When the S-Sn pair (S_{Si}–Sn_{Si}) in Si (elemental silicon) (lowest formation energy configuration for each q) is calculated with HSE06 hybrid DFT, the thermodynamic transition level ε(+2/+1) relative to the valence band maximum at a hydrostatic volumetric strain of -1.5% is 0.589 eV, the thermodynamic transition level ε(+2/+1) relative to the valence band maximum at a hydrostatic volumetric strain of +1.5% is 0.599 eV, the charge transition level ε(+2/+1) relative to the VBM at -2% biaxial strain in the (001) plane, most favorable defect orientation is 0.460 eV, the charge transition level ε(+2/+1) relative to the VBM at +2% biaxial strain in the (001) plane, most favorable defect orientation is 0.405 eV, the (+2/+1) charge transition level above the VBM at -1% strain under uniaxial stress along [110], most favorable defect orientation is 0.508 eV and the (+2/+1) charge transition level above the VBM at +1% strain under uniaxial stress along [110], most favorable defect orientation is 0.539 eV.
We ran r²SCAN on r²SCAN+rVV10 geometries on a Ru atom (in CHO2Ru; bonded to 2 O, and to 2 O of the surface) of the adsorbed product of the step O-Ru(C5H5)* + HCOOH → O-Ru(O2CH)* + CpH (earlier: RuCp2 binds at O-H and loses Cp as CpH) on α-cristobalite SiO2(101) with 4.9 single silanols per nm² (coverage 0.61 per nm²) (remark: the product may have lower forms) and found that its atoms-in-molecules (AIM) charge on Ru in the ground state is 1.10 e, its QTAIM charge of Ru in the presence of the core hole, including the hole's charge is 1.15 e, its spin magnetic moment localised on the ruthenium site in the ground state (GS) is 1.74 μ_B, its site-resolved Ru spin moment after core-hole creation is 1.36 μ_B and its ΔN_Bader of the adsorbate (core-hole state minus ground state, overestimates charge transfer) is 0.61.
We ran r²SCAN+rVV10 on rev-vdW-DF2 geometries on an ordered monolayer of the thiol C11H24OS (R-SH → RS* + H*, R = 11-hydroxyundecyl, H* on a surface anion) on clean rutile SnO2(110) (areal density 4.66 nm⁻², 2-molecule supercell) (remark: this kind of calculation missed its lab check; sensitive to the slab's thickness; such changes were mostly too negative; may be far off, as the layer closes the slab's gap) and found that its coating-induced vacuum level shift without band bending is -1.52 eV.
When the reaction Si-O + H2S → Si-SH + H-O of one molecule with one Si-O bond in amorphous phase of La2Si2O7 (at one typical bond) is calculated with r²SCAN on r²SCAN+rVV10 geometries (remark: barely checked against measurements; a learned potential made the glass; probably about 0.2 eV too low, to judge by coupled cluster on molecules; the search is unsure in glasses with a metal; many such bonds gave no path; a higher saddle may lie on the way; includes the molecule's move from another atom, where it may react more easily), the reaction barrier measured from the molecule's most stable state beside the bond is 1.04 eV.
We ran r2SCAN meta-GGA on a Zn atom (bonded to 4 O; 3.72 Å from the defect) at an O vacancy (charge +2; the missing O was bonded to 4 Zn; nearest metals Zn at 2.2 Å, Zn at 2.6 Å, Zn at 2.8 Å, Ga at 3.1 Å and Zn at 3.3 Å) in amorphous GaZnO_x (Ga/Zn = 1/2) (remark: such values missed their lab check; a learned potential made the glass; includes a lasting rearrangement of the glass) and found that its ⁶⁷Zn C_Q is 15.6 MHz and its electric-field-gradient (EFG) asymmetry η is 0.38.
When Si in an interstitial position (Si_{i}) in ordered GeSe0.75S0.25 (space group P-1) (chemically ordered alloy, growth conditions giving the lowest formation energy, Δμ(Si) = -1.06 eV with respect to elemental Si) is calculated with r²SCAN+rVV10 with HSE06 band edges (remark: a lower state may be missing; not converged with the cell's size; not checked against measurements), the formation energy at the VBM for charge state +3 is 2.12 eV.
We ran ωB97X-V on the saddle point for the gas-phase MoF5 + SiHCl3 → Mo(SiCl3)F4 + HF silylation reaction (on the doublet potential energy surface) and found that its incipient H–F bond distance is 1.20 Å and its Mayer bond index for the forming H-F bond is 0.39.
When In on Hf's site next to S on O's site in monoclinic HfO2 (space group P21/c) (charge 0, spin 1/2, on the O site with 3 Hf at a mean 2.08 Å, about C1 symmetry, nucleus: O with 4 Hf at 2.15 to 2.24 Å, 2.85 Å from the atom with the most spin) is calculated with HSE06 hybrid DFT (remark: this charge is never the stable one), the ¹⁷O isotropic hyperfine coupling constant is -12.4 MHz, the electron–nuclear dipolar coupling constant T for ¹⁷O (A∥ = A_iso + 2T) is -5.84 MHz, the ¹⁷O nuclear quadrupole coupling e²Qq/h is -0.61 MHz, the EFG asymmetry (Vxx − Vyy)/Vzz is 0.40, the Voronoi spin population of the atom is 0.038 electrons and the integrated s spin density inside the atomic PAW sphere is 0.002 electrons.
When Re interstitial migration in CoSi2 (cobalt disilicide) (space group Fm-3m) is calculated with PBEsol on r²SCAN geometries (remark: not checked against measurements), the barrier to long-range 3D migration is 2.99 eV and the solution energy at the highest saddle point, relative to bulk Re is 3.42 eV.
When a Zr-for-Al substitution (Zr_{Al}) in corundum (aluminum(III) oxide) (overall spin moment 1 μB when the defect charge is 0, 2 μB when it is -1) is calculated with DD-r²SCAN (remark: such values missed their lab check), the Franck–Condon relaxation energy in charge state 0 after a vertical transition from charge state -1 is 1.19 eV, the SHR in charge state 0, from the geometry of charge state -1 is 15, the effective phonon energy at charge 0, 0/-1 configuration coordinate is 67 meV, the Franck–Condon relaxation energy in charge state -1 after a vertical transition from charge state 0 is 1.20 eV, the SHR in charge state -1, from the geometry of charge state 0 is 16 and the effective phonon energy at charge -1, 0/-1 configuration coordinate is 65 meV.
We ran r²SCAN ΔSCF on In on Ga's site next to Li on Ga's site in wurtzite GaN (space group P63mc) (charge -2, atom: In with 4 N at 2.06 to 2.14 Å, part of the defect) (remark: such values missed their lab check, which had only other elements) and found that its In 3d core-level shift with respect to In_Ga in the 0 charge state is -0.93 eV, its initial-state contribution to the In 3d core-level shift relative to substitutional In on the Ga site in charge state 0 is -0.93 eV and its final-state screening term in ΔEB(In 3d) relative to In_Ga(q = 0) is 0.00 eV.
When an ordered monolayer of the alcohol C18H38O (R-OH → RO* + H*, R = octadecyl, H* on a surface anion) on bare β-Ga2O3(010) (areal density 4.37 nm⁻², 3-molecule supercell) is calculated with BEEF-vdW on rev-vdW-DF2 geometries (remark: this kind of calculation missed its lab check; such changes were mostly too negative), the coating-induced vacuum level shift without band bending is -1.75 eV.
We ran harmonic transition-state theory on RPBE//rev-vdW-DF2 on SiH3Cl(ads) → SiH2Cl(ads) + H(ads) on MoSi2(112) (tetragonal, Si termination, Br precoverage 6.5 nm⁻²) (slab area 1.24 × 10⁻¹⁴ cm² per cell) (remark: the surface itself rearranges; the layer has a lower arrangement that the search missed; the barrier may be too high, as the path starts above the reactants' lowest state; the layer rearranges into a higher form than its reference, and a lower one may exist; the reactant is unbound in this method, so this means little) and found that its log10(kf/s⁻¹) at 200 °C is -5.9, its log10(kf/s⁻¹) at 300 °C is -2.9 and its log10(kf/s⁻¹) at 400 °C is -0.7.
We ran HSE06 hybrid DFT on a Hg-for-Si substitution (Hg_{Si}) in 4H-carborundum (4H polytype, charge 0, spin 1, on the hexagonal site of Si, about Cs symmetry, nucleus: C with 4 Si at 1.88 to 1.90 Å, 5.49 Å from the atom with the most spin, mean of 2 alike) and found that its isotropic ¹³C hyperfine coupling constant is 5.61 MHz, its axial component b of the carbon-13 hyperfine tensor (A∥ = a + 2b) is 4.01 MHz, its Voronoi spin population of the atom is 0.069 electrons, its integrated s spin density inside the atomic PAW sphere is 0.003 electrons and its atomic p spin population ρp (PAW sphere) is 0.043 electrons.
When an O atom (bonded to 2 In and 1 Ga; 3.11 Å from the defect) at an O vacancy with one H 2.4 Å away (charge -1; as H on metal; the missing O was bonded to 1 Ga and 2 Zn; the metals nearest to the vacant site are Zn at 1.5 Å, Ga at 1.6 Å, Zn at 1.6 Å, Zn at 3.5 Å and Ga at 3.6 Å) in underdense amorphous InGaZnO4 of density 5.24 g/cm³ is calculated with HSE06 on r²SCAN geometries (remark: such values missed their lab check; a learned potential made the glass; metals trap two of the electrons, and in HSE06 such forms are almost never as stable as charge +1), the oxygen-17 quadrupolar coupling C_Q is 4.55 MHz.
When the cleavage of the Si–Si bond in the Si cluster model Si(SiH3)(OH)2-SiH3 by aqueous OH⁻ (2 additional explicit water molecules, 1 M etchant, associative mechanism) is calculated with LC-ωPBE-D3(BJ)/SMD//B3LYP-D4 (remark: this method missed its lab check), the Gibbs free energy of the product complex relative to the separated reactants at 25 °C is -121.7 kJ mol⁻¹.
When an O atom (neighbours Ga at 1.88 Å (which has 5 O), Zn at 1.98 Å (6 O), Ga at 1.99 Å (5 O), Zn at 2.13 Å (5 O)) in amorphous GaZnO_x (Ga/Zn = 2/1) (pristine structure from quench run 3, 1 eV line broadening, absolute energy scale set by the measured peak of ZnO) is calculated with r²SCAN with a full core hole (remark: such values missed their lab check; a learned potential made the glass), the oxygen K-edge XAS onset (0.25 Mb cross-section threshold) is 532.46 eV, the center of mass of the O K-edge XAS spectrum between 528 and 548 eV is 539.08 eV, the 1st peak energy in O K-XANES (of 3 peaks) is 534.3 eV, the O K-edge absorption peak energy (2nd of 3 peaks) is 541.8 eV and the E_peak (O K-edge absorption, peak 3 of 3) is 546.7 eV.
When gaseous Co(vtms)(CO)2(NO) (name: dicarbonyl(nitrosyl)(vinyltrimethylsilane)cobalt) is calculated with ωB97M-V//ωB97X-D3(BJ) (remark: not checked against measurements; spin-contaminated), the VIE is 7.56 eV, the adiabatic ionization potential is 6.84 eV, the adiabatic electron affinity is 1.07 eV and the vertical electron detachment energy of the anion is 1.91 eV.
When a vanadium-for-B substitution in cubic boron nitride (overall spin moment 0 μB when the defect charge is +2, 1 μB when it is +1) is calculated with DD-r²SCAN (remark: such barriers missed their lab check, and real ones can be far lower), the classical hole trapping barrier from configuration-coordinate potential energy curves, defect charge +1 before capture is 0.00 eV and the Marcus-theory energy barrier to hole capture, initial charge +1 is 0.00 eV.
When the reaction PH3(g) + Cl* → PH2* + HCl(g) (exchange with a surface group; the molecule's H atom bonds to the surface group's Cl atom, and the rest of the molecule stays on the surface) at a surface Ga atom on otherwise uncovered (110) surface of GaAs (with an H-terminated As neighbour, 1.35 nm² supercell) is calculated with r²SCAN+rVV10, the Bader charge of reacting Ga (TS) is 0.78 e, the Bader charge of reacting Cl (TS) is -0.47 e, the Bader charge of reacting P (TS) is 0.73 e and the Bader charge of reacting H (TS) is 0.32 e.
We ran HSE06 hybrid DFT on a Si atom (bonded to 4 Si at 2.33 to 2.47 Å; 4.1 Å from the defect's centre; 5.2 Å into the Si from the interface) at interstitial H (charge -1; 7.4 Å into the Si from the interface) in a stack of Si4O5N2/Si(001) stack (remark: one small model of the interface) and found that its ground-state intrinsic atomic orbital charge q_IAO of Si is -0.11 e.
We ran r²SCAN with HSE06 band edges on a Nb-for-Dy substitution (Nb_{Dy}) in Dy2O3 (dysprosium sesquioxide) (space group Ia-3) (8a site, CN = 6 (O), d_avg = 2.28 Å) (remark: such peaks were too low in GaN) and found that its luminescence peak if a centre of charge +1 captures a hole radiatively is 2.61 eV.
When the nearest metal to an H on metal at an O vacancy holding one H (charge +1) in non-crystalline In–Ga–Zn oxide with [In]:[Ga]:[Zn] = 4:1:1 is calculated with HSE06 ΔSCF on r²SCAN geometries (remark: not checked against measurements; a learned potential made the glass; without the cell's charged background, about 0.2 eV higher per unit of positive charge; some sites include a lasting rearrangement of the glass), the In 3d BE shift vs. the defect-free film's In mean (average of 14 In sites) is 0.20 eV, the In 3d CLS (min. of 14 In sites, site BE minus average In BE in the defect-free film) is -0.09 eV, the highest In 3d core-level shift among 14 In sites, relative to the mean In 3d binding energy of the defect-free film is 0.52 eV, the In 3d core-level binding energy shift relative to the In average in the defect-free film, averaged over the 6 sites bonded to 4 O and 1 H is 0.19 eV and the In 3d core-level binding energy shift relative to the In average in the defect-free film, averaged over the 8 sites bonded to 5 O and 1 H is 0.20 eV.
When a shorted capacitor of polar (Pca21) HfO2 (001) between N-ended HfN(111) electrodes (8 cation planes thick, rock-salt HfN strained to fit the film, abrupt single-domain model, polarization counted from cubic fluorite) is calculated with PBEsol on r²SCAN+rVV10 geometries (remark: the same calculation in HSE06 missed its lab check; the electrode is strained by up to 5.8%; an electrode reconstructed), the electron barrier height for polarization directed away from the interface is 2.09 eV, the electron barrier height for polarization directed toward the interface is 2.41 eV, the φBp at the interface where P points from the electrode into the film is 2.36 eV and the hole Schottky barrier height with polarization pointing toward the interface is 2.05 eV.
We ran HSE06 (relaxed in HSE06) on N-doped amorphous Ga-Zn-O (one N_O, Ga:Zn = 5:1) (in place of an O atom that had three Ga nearest neighbors at 1.84, 1.86 and 2.01 Å) (remark: a learned potential made the glass; not checked against measurements, and a related check on crystals missed; one site in one model; may include the glass's own relaxation) and found that its acceptor level (0/−) below Ec is 1.22 eV and its acceptor level (0/−) above Ev is 2.38 eV.
When the reaction RhCp(CO)2* → Rh(cyclo[CCHCHCHCH])(CO)2* + H* on Si-terminated MnP-type RhSi(011) (axes b < a < c) is calculated with harmonic transition-state theory on optB88-vdW//rev-vdW-DF2 (remark: the same calculation in rev-vdW-DF2 missed its lab check on barriers; an adsorbate's ring lies on the surface, and has nearly left its metal), the lg(k_rev/s⁻¹) at 300 °C, site-normalised, unit coverages is -2.5.
We ran rev-vdW-DF2 on Al(N(CH3)2)2(EtCp) adsorbed on Al-terminated Ni2Al3(10-11) (remark: this method missed its lab check; an adsorbate's ring lies on the surface, and has nearly left its metal) and found that its energy of adsorption (negative = exothermic) is -3.42 eV and its formation energy referenced to solid Al and gas-phase CH4, NH3 and H2 is 6.90 eV.
We ran PBE0-D3(BJ)/SMD//B3LYP-D4 with 12 explicit outer waters on [Ba(H2O)9]²⁺(aq) + C2H4O7P2⁴⁻(aq) ⇌ [Ba(C2H4O7P2)(H2O)4]²⁻(aq) + 5 H2O (ligand, in any protonation state: 1-hydroxyethane-1,1-diphosphonate) (remark: the same calculation in ωB97M-V/SMD missed its lab check; the method's mean absolute error on like measurements is 3.3 log units) and found that its base-10 logarithm of the binding constant K at 25 °C is 9.1.
We ran RPBE//rev-vdW-DF2 on the decomposition Mo((CH3)3CN)2(N(CH3)2)2(a) → Mo((CH3)3CN)2(N(CH3)2)(a) + N(CH3)2(a) on pre-covered Mo(321), 9.0 NH nm⁻² (slab area 1.67 × 10⁻¹⁴ cm² per cell) (remark: the layer rearranges into a higher form than its reference, and a lower one may exist; it may split as it lands; the search may have missed a lower arrangement of the layer; the reactant is unbound in this method, so this means little) and found that its barrier height from the adsorbed reactant to the transition state is 0.48 eV.
When WSe2 (2H polytype, P63/mmc) containing 6.7×10²⁰ Si atoms per cm³ on 2.08% of its Se lattice sites (non-SOC calculation, bulk layered phase, ordered array of charge-neutral dopants, undoped lattice constants from r2SCAN+rVV10) is calculated with HSE06 on r²SCAN+rVV10 geometries (remark: not checked against measurements), the energy of the conduction valley at 0.25 of the way from K to H relative to the band edge in the undoped host is 0.256 eV, the doped-minus-undoped energy of the conduction valley at 0.25 of the way from K to H relative to the conduction band edge is -0.026 eV, the Ev − Ev,K (undoped host) is 0.190 eV and the Δ depth of the K valence valley below the valence band edge, doped vs. undoped is -0.117 eV.
We ran optB88-vdW on rev-vdW-DF2 geometries on an ordered monolayer of the thiol C4H10S (R-SH → RS* + ½ H2, R = butyl) on adsorbate-free Ru(10-10) surface (remark: this kind of calculation missed its lab check) and found that its energetically most favourable coverage on a per-molecule basis, of 3.49 and 4.36 is 4.36 molecules/nm².
We ran rev-vdW-DF2 on the reaction SiHCl3* → SiCl3* + H* on Ni-terminated δ-Ni2Si(100) (axes b < a < c) precovered with 5.7 Cl per nm² (1.05 nm² cell) and found that its dTS(Si-H), breaking bond is 2.30 Å, its abs(ν_imag) at the TS, rigid slab is 383 cm-1, its Bader charge on the adsorbate in the transition state (net) is -0.07 e and its change in forward activation energy on including zero-point energy is -0.03 eV.